First-principles data

HfNi2Ga on Ga2AsP(110) was studied in r2SCAN with HSE06 band edges (remark: this method failed its lab check), where its electron barrier equals 0.99 eV and its hole barrier equals 0.82 eV.
crystalline W3HfC4 on amorphous ZrO2 was studied in r2SCAN with HSE06 band edges (remark: a learned potential made the glass; doubtful), where its hole barrier equals 3.918 eV.
Within r²SCAN, the O-terminated diamond(001)/Pt3Ga interface is found to have an interface energy of -0.62 J/m².
the c-BN(110)/YZn interface was studied in r²SCAN, where its interface energy equals 2.55 J/m².
Within r2SCAN with HSE06 band edges, ZrH on SiGe(110) (remark: this method failed its lab check) is found to have an electron barrier of 0.58 eV and a hole barrier of 0.45 eV.
Pm-3m LuMg(111) deposited on P-3m1 Ba5Ta4O15(0001) was studied in r2SCAN+rVV10, where its shortest distance across equals 2.09 Å and its interface dipole equals 0.79 eV.
Within r²SCAN, C_Si at the C54-TiSi2(010)/Si(001) interface (1.35×10¹⁴ per cm²) (remark: another sort of site lies lower; an idealized interface; this method failed its lab check) is found to have a shift of the electron barrier (doped less clean) of 0.06 eV.
Within r²SCAN, crystalline NbAlC2 on top of a-Al2O3, with 4.5 O/nm² at the interface (remark: a learned potential made the glass) is found to have a work function of the parted electrode of 5.009 eV.
the Si(110)/Ru2P interface was studied in r²SCAN, where its interface energy equals 0.15 J/m².
Within r2SCAN+rVV10, Cmcm TiSi2(001) deposited on I-42d CdSiAs2(110) is found to have a shortest distance across of 2.30 Å and an interface dipole of 0.08 eV.
Within r2SCAN+rVV10 with HSE06 band edges, R-3m Ti5Al2C3(0001) on top of R-3m KErS2(0001) (remark: this method failed a lab check: a barrier's change between two metals on one substrate; 4f levels left out) is found to have an electron barrier of 2.93 eV and a hole barrier of 0.27 eV.
P63/mcm Nb5N6(0001) on P6322 BaAl2O4(0001) was studied in r2SCAN+rVV10, where its shortest distance across equals 2.12 Å and its interface dipole equals 1.48 eV.
I4/mmm MoSi2(101) deposited on Pmn21 AgCd2GaS4(010) was studied in r2SCAN+rVV10, where its shortest distance across equals 2.18 Å and its interface dipole equals 0.15 eV.
the Si(001)/Sc3Si5 interface, with Hf segregation was studied in r2SCAN with HSE06 band edges (remark: this method failed its lab check), where its electron barrier equals 0.06 eV and its hole barrier equals 1.06 eV.
P-4m2 Ga2AsP(001) [zincblende (100)] deposited on I41/a BaWO4(001) was studied in r2SCAN+rVV10, where its work of separation equals 0.85 J/m², its shortest distance across equals 2.09 Å and its interface dipole equals 1.61 eV.
Ni3Mg on top of a-Al2O3 was studied in r²SCAN (remark: a learned potential made the glass; this method failed a lab check: effective work function on HfO₂), where its effective work function equals 3.638 eV.
BiInO3/Sr0.5Ba0.5ZrO3, strained to BiInO3 (001) was studied in a dielectric-dependent hybrid with spin–orbit coupling (remark: this method failed a lab check: barrier for electrons), where its electron barrier from the first layer into the second equals 0.984 eV.
Within dielectric-dependent PBE0, the a-Mg0.6Hf0.4O1.4/1L-MoS2 heterojunction (remark: a learned potential made the glass; this method failed its lab check) is found to have a theoretical insulator gap of 6.211 eV.
RuGa on AlN(0001) was studied in r²SCAN, where its interface energy equals 2.37 J/m².
Within r2SCAN+rVV10, Fm-3m BaS(100) on P63cm YInO3(10-10) is found to have a work of separation of 1.56 J/m², a shortest distance across of 2.59 Å and an interface dipole of -0.64 eV.
crystalline CrPt on top of a-HfO2 was studied in r2SCAN with HSE06 band edges (remark: a learned potential made the glass; doubtful), where its hole barrier equals 3.486 eV.
the ZnO(0001)/TiGa3 interface was studied in r²SCAN, where its interface energy equals -2.28 J/m².
Within r2SCAN+rVV10, I4/m Nb5Se4(110) on P-4m2 Si3Ge(210) [diamond structure (310)] (remark: this method failed a lab check: work of separation) is found to have a work of separation of 1.30 J/m².
the β-Ga2O3(-201)/Ti2N interface was studied in r²SCAN, where its interface energy equals -2.56 J/m².
β-Al0.5Ga1.5O3/β-Al0.5In0.25Ga1.25O3 on β-Al0.5Ga1.5O3(001) was studied in a dielectric-dependent hybrid with spin–orbit coupling (remark: this method failed a lab check: barrier for holes), where its hole barrier from the first layer into the second equals -0.067 eV.
Fm-3m K2SiF6(110) deposited on Fd-3m La2Hf2O7(110) was studied in r2SCAN+rVV10, where its work of separation equals 0.40 J/m², its shortest distance across equals 2.49 Å and its interface dipole equals 0.06 eV.
I-42d CdSnAs2(100) on F-43m CuI(100), fit 2 was studied in r2SCAN+rVV10 with HSE06 band edges (remark: not checked against measurements), where its valence offset (film less substrate) equals 0.77 eV and its conduction offset (film less substrate) equals -1.60 eV.
Within r²SCAN, Pt_W at the WSi2(110)/Si(111) interface (1.95×10¹⁴ per cm²) (remark: another sort of site lies lower; a lone dopant may differ; an idealized interface; this method failed its lab check) is found to have an electron barrier of 0.32 eV and a hole barrier of 0.46 eV.
Within r2SCAN+rVV10, Fm-3m GdSb(100) deposited on P63/mmc Nd(0001) is found to have a work of separation of 1.76 J/m², a shortest distance across of 3.28 Å and a contact potential of 0.74 eV.
Within r2SCAN+rVV10, the Re(0001)–Pd2Si(11−21) (Fe2P type) interface is found to have a work of separation of 3.93 J/m², a work of adhesion (at most twice the metal's surface energy) of 3.93 J/m², a contact angle of 77 degrees and a spacing of 2.01 Å.
ZnSe/Hg0.375Zn0.5Cd0.125S, strained to GaAs (001) was studied in HSE06 with spin–orbit coupling, where its electron barrier from the first layer into the second equals -0.899 eV, its hole barrier from the first layer into the second equals 0.354 eV, its theoretical first layer's gap equals 2.318 eV and its theoretical second layer's gap equals 1.774 eV.
1L-MoSSe (S side down) in contact with Co(10-10) was studied in r2SCAN+rVV10, where its unrelaxed work of separation equals 1.375 J/m², its spacing equals 1.947 Å, its work function of the contact equals 4.804 eV and its change of vacuum level on adding the sheet equals -0.600 eV.